Within DFT-HSE06, tetragonal HfTiZnGa [I-4m2, no. 119] is found to have a density of states within about 0.2 eV of the Fermi level of 0.583 states/eV per atom, a mean Fermi velocity of 3.938 10⁵ m/s, a shear modulus (Hill average) of 49.19 GPa, a Young's modulus (Hill average) of 129.4 GPa, an elastic constant C11 of 192.0 GPa and an elastic constant C12 of 70.26 GPa.
hexagonal LiRh [P-6m2, no. 187] was studied in DFT-PBEsol, where its resistivity at 300 K equals 9 μΩ cm.
GaBNAs [P-6m2] (+0.5% biaxial strain in the (0001) plane) was studied in DFT (LDA), where its energy relative to the unstrained cell equals 1.279 meV/atom and its mean in-plane stress, positive in tension equals 2.618 GPa.
Within OFR2, trigonal Ba2SrTi3O9 [P3m1, no. 156] is found to have a volume of 12 Å³ per atom.
Within mTASK, In5AsSb4 [R3m] is found to have a density of states within about 0.2 eV of the Fermi level of 0.023 states/eV per atom.
CdCN2 [R-3m] (-0.5% biaxial strain in the (0001) plane) was studied in DFT-PBEsol, where its static dielectric constant equals 12.
tetragonal AuRhCu2 [P4/mmm, no. 123] was studied in DFT-HSE06 (remark: doubtful: it relaxed to a cell whose proportions differ from the given one's by over 8%; without LO-TO splitting), where its highest zone-center phonon frequency equals 228 cm⁻¹.
orthorhombic MgCd2Se3 [Cmc2_1, no. 36] was studied in DFT-PBEsol, where its volume equals 27 Å³ per atom.